| formula | symmetry | case | method | remark | result |
|---|---|---|---|---|---|
| MgBe2P2 | P-3m1 | (11-20) surface, 10.9 Å film | DFT-HSE06 | - | ionisation energy 5.12 eV |
| HgGeSe | Pmn21, no. 31 | (100)-oriented surface, d_slab = 9.7 Å | HLE17 | - | ionisation energy 5.80 eV |
| ScAlO3 perovskite | Pnma | C substituting for O (site 1 of 2), 8.33% C | DFT-r2SCAN | - | total magnetic moment per cell 2 μ_B |
| ordered Cd0.25Zn0.75Se0.5Te0.5 | P3m1, no. 156 | (11-20)-oriented surface, d_slab = 6.3 Å | DFT-HSE06 | - | calculated band gap 2.77 eV |
| LaVO4 | I41/a | Cl substituting for O, 12.5% Cl | DFT (LDA) | - | total magnetic moment per cell 1 μ_B; largest single-site spin moment (m_max) 0.960 μ_B |
| BeZn3Te4 | P-4m2, no. 115 | - | DFT-r2SCAN | - | unit-cell parameter a 4.237 Å; cell parameter along the c axis 12.05 Å |
| CsHSe | P21/m, no. 11 | (100)-oriented surface, d_slab = 9.5 Å | mBEEF | - | ionisation energy 4.52 eV |
| ordered In1.5Al2.5N3P | P3m1, no. 156 | Mg replacing Al (MgAl) (site 2 of 5), substituted fraction x = 1/15 | DFT-r2SCAN | - | DOS within ~0.4 eV of EF 0.072 states/eV per atom |
| InBiS2 | P21/m | (100) surface, 12.5 Å film | DFT (LDA) | doubtful | WF 4.74 eV |
| LaYSc2O8 | Cm, no. 8 | - | HSE06+BSE | - | reflectance (589 nm) 13.11 %; 589 nm refractive index 2.135 |
| MoSiGe | I4mm, no. 107 | - | r2SCAN+rVV10 | - | average volume per atom 14.1 Å^3/atom |
| SrCoSeO6 | P312, no. 149 | (11-20)-oriented surface, d_slab = 9.7 Å | HISS | - | largest single-site spin moment (m_max) 1.853 μ_B |
| Mg2La3Cd | Amm2, no. 38 | - | DFT-PBEsol | - | DOS within ~0.4 eV of EF 0.981 states/eV per atom |
| Nb3Au2 | I4/mmm, no. 139 | Sn replacing Au (SnAu), substituted fraction x = 1/10 | DFT-HSE06 | - | substitutional energy 0.24 eV |
| NaCu4S4 | P-3m1, no. 164 | neutral Cu monovacancy (VCu) (4-fold site), 36-atom supercell | DFT-r2SCAN | - | avg. 1NN radial relaxation around the defect (+ outward, − inward) 0.039 Å; largest displacement magnitude among host-lattice atoms 0.065 Å |
| SrCaMo2O8 | I-4 | - | DFT-HSE06 | - | electron band mass 2.35 m0 |
| Y3RhGa3Sn2 | - | (10-10) thin film, thickness t ≈ 12 Å (ordered-cell indices) | optB86b-vdW | - | DOS within ~0.2 eV of EF 0.525 states/eV per atom |
| ordered Mg0.25Zn0.75S0.25Se0.75 | Cm, no. 8 | neutral Mg on the Zn site (MgZn) (site 1 of 3), 32-atom supercell | DSH | - | calculated largest gap near EF 3.554 eV; calculated energy separation between the highest filled and lowest empty states 3.554 eV |
| NbPd | - | (101) film, about 9 Å thick ({111} on the underlying cubic axes), with Ta for the outermost Nb | DFT (LDA) | - | WF 5.29 eV |
| YPdNiIn | F-43m, no. 216 | (110)-oriented surface, d_slab = 9.3 Å | DFT-r2SCAN | - | surface energy σ 1.07 J/m^2 |
| Si2CN4 | Pc, no. 7 | - | DFT-r2SCAN | - | unit-cell parameter a 7.373 Å; length of lattice vector b 5.465 Å; cell parameter along the c axis 4.847 Å |
| Pd4Au3Sn | I4/mmm, no. 139 | - | DFT-PBEsol | - | formation energy per atom -0.29 eV per atom |
| MgYCo2Cu2 | Imm2, no. 44 | - | DFT-PBEsol | - | total magnetic moment per atom 0.26 Bohr magnetons per atom |
| Cu2CrS4 | - | neutral Cr monovacancy (VCr) in a sheet, 28-atom supercell | DFT-PBEsol | - | thickness between the outermost atoms 2.938 Å; avg. 1NN radial relaxation around the defect (+ outward, − inward) -0.427 Å; largest displacement magnitude among host-lattice atoms 0.707 Å |
| Zr5Fe4Co | P4/mmm, no. 123 | (110)-oriented surface, d_slab = 8.8 Å | DFT-r2SCAN | - | average nearest-neighbor distance ⟨dNN⟩ 2.686 Å; slab thickness between the outermost nuclei 6.918 Å; closest atom–atom distance 2.575 Å |
| NiCo2Ge2 | Pmma | As substituting for Ge (9-fold site), 1 in 12 | DFT-HSE06 | doubtful: it includes the strain energy of another functional's geometry | substitutional energy 0.17 eV |
| VFe2S4 | Cm, no. 8 | - | PET-OMat-S (machine-learned potential) | - | formation energy per atom -0.63 eV per atom |
| Mg2GeO4 | Fddd | (001) surface, 8.1 Å film | DFT-r2SCAN | - | surface energy σ 1.20 J/m^2 |
| gold (Au) | - | W at a substitutional site (WAu), substituted fraction x = 1/27 | DFT-HSE06 | - | DOS within ~0.4 eV of EF 0.366 states/eV per atom |
| CaCu2Ga3 | P6/mmm | Au substituting for Cu, 1 in 12 | vdW-DF2 | doubtful: it includes the strain energy of another functional's geometry | substitutional energy -0.17 eV |
| RaAgSF | P4/nmm, no. 129 | - | r2SCAN+rVV10 | - | calculated largest gap near EF 1.700 eV; calculated energy separation between the highest filled and lowest empty states 1.700 eV |
| NbPd9Al2 | P4/mmm | Au substituting for Pd (site 2 of 4), 1 in 36 | DFT-r2SCAN | doubtful | DOS within ~0.4 eV of EF 0.370 states/eV per atom |